First-principles data

Q: What does rev-vdW-DF2 give for the band of the antisymmetric C-H stretch of CH3 bonded to S (2 modes per cell) at the reacting site after the step OH* + MeSO3H → O3SMe* + H2O on hydroxylated monoclinic HfO2(-111), with 2.3 terminal OH and 2.3 bridging OH per nm² (1.3 nm² cell) (remark: such values missed their lab check in r2SCAN+rVV10; the product may have lower forms)?
A: The harmonic wavenumber (intensity-weighted mean) is 3074 cm-1.

Task: estimate the r2SCAN on HSE06 geometries result for a substitutional Be impurity at the Si site complexed with a substitutional Mg impurity at the Si site (Be(Si)–Mg(Si)) in 4H-silicon carbide (4H polytype, charge -1, spin 1/2, on the hexagonal site of Si and the hexagonal site of Si, about C1 symmetry, nucleus: C with 3 Si at 1.85 to 1.87 Å and 1 Mg at 2.17 Å, with the most spin) (remark: may be spin-contaminated).
Answer: net spin on the atom (in its Voronoi cell) 0.478 electrons

Task: estimate the HSE06 ΔSCF on HSE06+D3(BJ) geometries result for a Si atom (bonded to 4 O at 1.58 to 1.76 Å; 2.3 Å from the defect's centre; 2.9 Å into the amorphous SiO2 from the interface) at an O vacancy (charge +2; 2.7 Å into the amorphous SiO2 from the interface) in a stack of SiO2 (amorphous) on MoS2 (monolayer) (remark: atoms' shifts narrowly missed their lab check; one small model of the interface; atoms move off their sites; not converged with the cell's size; the frozen core made Si's shifts 12% too large in test molecules).
Answer: core-level Si 2p binding-energy shift (relative to the mean line inside the amorphous SiO2 without the defect) 1.58 eV

Task: estimate the r2SCAN+rVV10 result for the reaction O(surface) + 2 HF(g) → 2 F(surface) + H2O(g) on reconstructed clean β-Ga2O3(010) surface after replacement of 10.2 O atoms per nm² with 2 F each (1.37 nm² surface cell) (remark: not checked against measurements; a rebuilt layer, which a real surface needn't reach).
Answer: mean reaction energy (from 7.3 per nm² up to this coverage) -0.76 eV

Task: estimate the r2SCAN result for an O atom (bonded to 3 In and 1 Zn; 3.30 Å from the defect) at an O vacancy with one H 2.3 Å away (charge -1; as H on metal; the missing O was bonded to 1 In, 2 Ga and 1 Zn; the metals nearest to the vacant site are Ga at 1.6 Å, In at 1.7 Å, Ga at 2.5 Å, Zn at 2.6 Å and In at 3.7 Å) in amorphous 1:2:1 indium-gallium-zinc oxide (remark: such values missed their lab check; a learned potential made the glass; metals trap two of the electrons, and in HSE06 such forms are almost never as stable as charge +1).
Answer: quadrupole coupling C_Q of ¹⁷O -3.30 MHz and field-gradient asymmetry η 0.11

Task: estimate the LAK on r2SCAN geometries result for a Zn atom (bonded to 4 O; 3.96 Å from the defect) at an O vacancy holding one H (charge +1; as H on metal; the missing O was bonded to 1 Ga and 2 Zn; nearest metals Zn at 1.8 Å, Ga at 1.8 Å, Ga at 2.8 Å, Zn at 2.9 Å and Zn at 3.4 Å) in amorphous 1:3:6 indium-gallium-zinc oxide (remark: such values missed their lab check; a learned potential made the glass).
Answer: quadrupole coupling C_Q of ⁶⁷Zn 47.6 MHz

Q: What does HSE06 give for V_O near the interfaces of SiO2 on polar-terminated Al0.25Ga0.75N (3.6 Å inside a-SiO2, from interface 1, the metal face (0001) of Al0.25Ga0.75N against SiO2, at a 2-fold Si-coordinated site) (remark: one site in one model)?
A: The net spin moment (charge state 0) is 0.00 μB and the shortest distance across the vacancy, Si-Si (charge state 0) is 2.73 Å.

Task: estimate the PBE0-D3(BJ)//ωB97X-D3(BJ) result for the reactant complex of the gas-phase protolysis Hf(N(CH3)2)3Cp + HCOOH → Hf(N(CH3)2)2(HCOO)Cp + HN(CH3)2 (multiplicity: singlet) (remark: not checked against measurements).
Answer: enthalpy at 298 K relative to the separated reactants -56.6 kJ/mol

Q: What does LDA give for antipolar orthorhombic (Pbca) Hf0.5Zr0.5O2 with N on 3.12% of the anion sites and F on 3.12% of the anion sites (cell and ions relaxed to zero stress, single Hf16Zr16O60N2F2 SQS cell) (remark: not checked against measurements)?
A: The energy relative to the polar Pca21 phase is -14.5 meV per formula unit.

Task: estimate the HSE06-D3(BJ)//r2SCAN+rVV10 with a CCSD(T) cluster correction result for the etch step (*O)3Si(CH3) + HF(g) → (*O)2SiF(CH3) + *OH (HF breaking the Si-O back bond) on (101) face of α-cristobalite SiO2 carrying 4.9 Si-CH3 per nm² (1.63 nm² surface cell) (remark: r2SCAN+rVV10 missed its lab check on barriers; a higher saddle may lie on the way; the saddle covers only a later part of the step).
Answer: activation barrier (from the adsorbed state) 1.37 eV and transition-state energy (relative to the separated reactants) 1.00 eV

Q: What does r2SCAN give for Ir on Re's site at the I2 stacking fault on (0001) in rhenium (Re) (P63/mmc) (remark: this method missed its lab check)?
A: The change in the fault energy per 1% of sites (estimated for a dilute random solution) is 20.2 mJ/m².

Q: What does binary-encounter-Bethe (BEB) theory on G0W0 levels//ωB97X-D3(BJ) give for gaseous V(CF3)Cl3 (name: trichloro(trifluoromethyl)vanadium) (remark: not checked against measurements)?
A: The total electron-impact ionization cross section at 100 eV is 17.7 Å², the total electron-impact ionization cross section at 200 eV is 14.8 Å², the total electron-impact ionization cross section at 500 eV is 9.13 Å² and the total electron-impact ionization cross section at 1000 eV is 5.65 Å².

Task: estimate the PBEsol with a finer k-mesh on r2SCAN+rVV10 geometries result for a shorted capacitor of polar (Pca21) HfO2 (001) between W(110) electrodes (10 cation planes thick, bcc W strained to fit the film, abrupt single-domain model, polarization counted from cubic fluorite) (remark: the same calculation in HSE06 missed its lab check).
Answer: electron barrier (interface that the polarization points away from) 1.59 eV, electron barrier (interface that the polarization points toward) 2.04 eV, hole barrier (interface that the polarization points away from) 2.80 eV and hole barrier (interface that the polarization points toward) 2.35 eV

Q: What does r2SCAN+rVV10 on rev-vdW-DF2 geometries give for an ordered monolayer of the thiol C4H10S (R-SH → RS* + H*, R = butyl, H* on a surface anion) on bare MgO(100) (4.55 molecules per nm², 2 per cell) (remark: not checked against measurements; protons moved, so the layer isn't quite the equation's product)?
A: The reaction energy per molecule (from the uncoated surface and the gas, negative if favourable) is -0.91 eV.

Task: estimate the HSE06 on r2SCAN geometries result for a Ga atom (bonded to 4 O; 3.73 Å from the defect) at an O vacancy (charge 0; the missing O was bonded to 2 Ga and 1 Zn; nearest metals Ga at 1.5 Å, Ga at 1.5 Å, Zn at 2.0 Å, Ga at 2.9 Å and Zn at 3.5 Å) in amorphous 1:3:2 indium-gallium-zinc oxide (remark: such values missed their lab check; a learned potential made the glass).
Answer: quadrupole coupling C_Q of ⁷¹Ga 8.3 MHz

Q: What does DD-r2SCAN give for Ti on Ga's site in zinc-blende GaP (F-43m) (net spin 0 μB at charge +1 and 1 μB at charge 0)?
A: The transition level above valence band (+1/0) is 0.67 eV and the transition level below conduction band (+1/0) is 1.68 eV.
When GaP (F-43m) is measured, the defect level above the valence band is 1 eV (for Ti, donor, substitutional, DLTS and DLOS) and the defect level above the valence band is 1 eV (for Ti, donor, Ti3+/Ti4+, Ga site, capacitance spectroscopy).